First-principles data

We ran r2SCAN+rVV10 on a neutral O self-interstitial in orthorhombic LiMnO2 (lithium manganese(III) oxide) [Fddd] (periodic cell with 32 atoms) and found that its net μ_spin per cell is 0.000 Bohr magnetons and its largest local spin magnetic moment μ_spin is 3.361 Bohr magnetons.
When a substitutional Co impurity at the Ag site in cubic AgBC4N4 (silver tetracyanoborate) [P-43m] (on 1 of 4 sublattice sites) is calculated with PBEsol, the net μ_spin per cell is 2 Bohr magnetons and the largest local spin magnetic moment μ_spin is 1.724 Bohr magnetons.
We ran vdW-DF-C09 on O substituting for H (site 1 of 2) in CsMgH3 [R-3m] (11.1% O) (remark: doubtful: the run may have ended in a false, metastable or unconverged electronic or spin state) and found that its net μ_spin per cell is 0.044 Bohr magnetons and its largest local spin magnetic moment μ_spin is 0.155 Bohr magnetons.
When Pb substituting for V in ZnV2O4 [I41/amd] (1 in 8) is calculated with LDA (remark: doubtful: the cells may be in different spin or electronic states, so their differences needn't come from the stated change), the net μ_spin per cell is 3.503 Bohr magnetons.
We ran r2SCAN on neutral Li in an interstitial position in trigonal IrNaRbF6 [P312] (periodic cell with 27 atoms) and found that its net μ_spin per cell is 2 Bohr magnetons and its largest local spin magnetic moment μ_spin is 0.404 Bohr magnetons.
We ran HSE06 on a neutral Na interstitial in Cs2NaVI6 [P-3m1] (30-atom cell) and found that its net μ_spin per cell is 7 Bohr magnetons and its largest local spin magnetic moment μ_spin is 2.776 Bohr magnetons.
We ran PBEsol on a neutral missing Cl atom in a sheet of LaH2Cl (periodic cell with 72 atoms) and found that its net μ_spin per cell is 1 Bohr magnetons and its largest local spin magnetic moment μ_spin is 0.052 Bohr magnetons.
When a neutral missing Bi atom (site 2 of 2) in rhombohedral MnBi2ZnO6 [R3] (periodic cell with 30 atoms) is calculated with TASK, the net μ_spin per cell is 6.005 Bohr magnetons and the largest local spin magnetic moment μ_spin is 3.117 Bohr magnetons.
We ran PBEsol on a substitutional Li impurity at the Mg site (site 1 of 2) in orthorhombic VMg3O4 [Cmmm] (on 1 of 12 sublattice sites) (remark: doubtful) and found that its net μ_spin per cell is 0.260 Bohr magnetons and its largest local spin magnetic moment μ_spin is 2.038 Bohr magnetons.
We ran AM05 on a substitutional N impurity at the O site (next to 1 Fe) in orthorhombic FeNaK2O3 [Cmme] (on 1 of 12 sublattice sites) and found that its net μ_spin per cell is 1 Bohr magnetons and its largest local spin magnetic moment μ_spin is 3.537 Bohr magnetons.
We ran PBEsol on a neutral missing H atom (2-fold site) in tetragonal Ti2Ca2BaH14 [I4/mmm] (periodic cell with 38 atoms) and found that its net μ_spin per cell is 1 Bohr magnetons and its largest local spin magnetic moment μ_spin is 0.388 Bohr magnetons.
We ran r2SCAN on a neutral missing Hg atom in rhombohedral NiHg2TeO6 [R-3] (periodic cell with 40 atoms) (remark: not the ground state) and found that its net μ_spin per cell is 9.991 Bohr magnetons and its largest local spin magnetic moment μ_spin is 1.829 Bohr magnetons.